We ran r2SCAN+rVV10 on ZnHPO4·H2O in P1 and found that its shear modulus is 17 GPa and its Young's modulus is 45 GPa.